Computed values

Calculations on hexagonal HfZrBiAs (P-6m2) with r2SCAN meta-GGA yield a field gradient Vzz (Hf) of -4.77 ×10²¹ V/m², a field gradient's asymmetry (Hf) of 0.00, a quadrupole coupling size (Hf) of 389 MHz, a highest NQR line (Hf) of 83.3 MHz, a field gradient Vzz (Zr) of -1.93 ×10²¹ V/m² and a field gradient's asymmetry (Zr) of 0.00.
Calculations on tetragonal ScIn2 (I41/amd) with r2SCAN meta-GGA yield a field gradient Vzz (Sc) of -0.68 ×10²¹ V/m², a field gradient's asymmetry (Sc) of 0.53, a quadrupole coupling size (Sc) of 3.63 MHz and a highest NQR line (Sc) of 0.754 MHz.
Calculations on C15H13ClN2O2 (Cc) with r2SCAN+rVV10 yield a field gradient Vzz (Cl) of 34.6 ×10²¹ V/m², a field gradient's asymmetry (Cl) of 0.11, a quadrupole coupling size (Cl) of 68.3 MHz and a highest NQR line (Cl) of 34.2 MHz.
Calculations on hexagonal Hf2Co3Si (P63/mmc) with r2SCAN meta-GGA yield a field gradient Vzz (Hf) of 5.65 ×10²¹ V/m², a field gradient's asymmetry (Hf) of 0.00, a quadrupole coupling size (Hf) of 460 MHz, a highest NQR line (Hf) of 98.6 MHz, a field gradient Vzz (Co) of -1.47 ×10²¹ V/m² and a field gradient's asymmetry (Co) of 0.88.
Calculations on monoclinic Ag2AlCr2S6 (C2/m) with r2SCAN meta-GGA yield a field gradient Vzz (Cr) of 3.07 ×10²¹ V/m², a field gradient's asymmetry (Cr) of 0.46, a quadrupole coupling size (Cr) of 11.1 MHz and a highest NQR line (Cr) of 5.76 MHz.
Calculations on triclinic BiNiNbO5 (P-1) with r2SCAN+U yield a field gradient Vzz (Bi) of -72.0 ×10²¹ V/m², a field gradient's asymmetry (Bi) of 0.24, a quadrupole coupling size (Bi) of 735 MHz, a highest NQR line (Bi) of 122 MHz, a field gradient Vzz (Ni) of 1.45 ×10²¹ V/m² and a field gradient's asymmetry (Ni) of 0.40.
With r2SCAN+rVV10, we obtain for cubic Fr2PaI6 (Fm-3m) a field gradient Vzz (Fr) of 0.00 ×10²¹ V/m², a field gradient Vzz (Pa) of 0.00 ×10²¹ V/m², a field gradient Vzz (I) of 6.73 ×10²¹ V/m², a field gradient's asymmetry (I) of 0.00, a quadrupole coupling size (I) of 112 MHz and a highest NQR line (I) of 33.6 MHz.
With r2SCAN+U, we obtain for monoclinic CuFe2(PO4)3 (C2/c) a field gradient Vzz (Cu) of -21.8 ×10²¹ V/m², a field gradient's asymmetry (Cu) of 0.21, a quadrupole coupling size (Cu) of 116 MHz, a highest NQR line (Cu) of 58.5 MHz, a field gradient Vzz (Fe) of 2.68 ×10²¹ V/m² and a field gradient's asymmetry (Fe) of 0.58.
Calculations on orthorhombic La3BiAs (Pnma) with r2SCAN+rVV10 yield a field gradient Vzz (Bi) of -14.0 ×10²¹ V/m², a field gradient's asymmetry (Bi) of 0.42, a quadrupole coupling size (Bi) of 143 MHz, a highest NQR line (Bi) of 23.5 MHz, a field gradient Vzz (As) of 4.71 ×10²¹ V/m² and a field gradient's asymmetry (As) of 0.34.
With r2SCAN meta-GGA, we obtain for SrPdZn (P63/mmc) a field gradient Vzz (Sr) of -3.13 ×10²¹ V/m², a field gradient's asymmetry (Sr) of 0.00, a quadrupole coupling size (Sr) of 23.1 MHz, a highest NQR line (Sr) of 3.84 MHz, a field gradient Vzz (Pd) of 5.16 ×10²¹ V/m² and a field gradient's asymmetry (Pd) of 0.00.
Calculations on CrRh4CuAl2 (P4/mmm) with r2SCAN meta-GGA yield a field gradient Vzz (Cu) of 0.32 ×10²¹ V/m², a field gradient's asymmetry (Cu) of 0.01, a quadrupole coupling size (Cu) of 1.68 MHz and a highest NQR line (Cu) of 0.839 MHz.
Calculations on monoclinic TiCo6Zn5 (P2/m) with r2SCAN meta-GGA yield a field gradient Vzz (Ti) of -0.54 ×10²¹ V/m², a field gradient's asymmetry (Ti) of 0.78, a quadrupole coupling size (Ti) of 3.23 MHz and a highest NQR line (Ti) of 0.647 MHz.
Calculations on tetragonal YNi4Ga8 (I4/mmm) with r2SCAN meta-GGA yield a field gradient Vzz (Y) of 3.65 ×10²¹ V/m², a field gradient's asymmetry (Y) of 0.00, a field gradient Vzz (Ni) of -2.80 ×10²¹ V/m², a field gradient's asymmetry (Ni) of 0.09, a quadrupole coupling size (Ni) of 11.0 MHz and a highest NQR line (Ni) of 5.50 MHz.
With r2SCAN meta-GGA, we obtain for tetragonal Y5Ni2Al (I4/mcm) a field gradient Vzz (Ni) of -4.25 ×10²¹ V/m², a field gradient's asymmetry (Ni) of 0.03, a quadrupole coupling size (Ni) of 16.7 MHz, a highest NQR line (Ni) of 8.33 MHz, a field gradient Vzz (Al) of -0.97 ×10²¹ V/m² and a field gradient's asymmetry (Al) of 0.00.
With r2SCAN+rVV10, we obtain for TlUOBr4 (C2/m) a field gradient Vzz (Tl) of -1.22 ×10²¹ V/m², a field gradient's asymmetry (Tl) of 0.41, a field gradient Vzz (O) of 2.36 ×10²¹ V/m², a field gradient's asymmetry (O) of 0.12, a quadrupole coupling size (O) of 1.46 MHz and a highest NQR line (O) of 0.437 MHz.
Calculations on T2-phase Nb5GeB2 with r2SCAN meta-GGA yield a field gradient Vzz (Ge) of 3.35 ×10²¹ V/m², a field gradient's asymmetry (Ge) of 0.00, a quadrupole coupling size (Ge) of 15.9 MHz, a highest NQR line (Ge) of 2.64 MHz, a field gradient Vzz (B) of 0.66 ×10²¹ V/m² and a field gradient's asymmetry (B) of 0.20.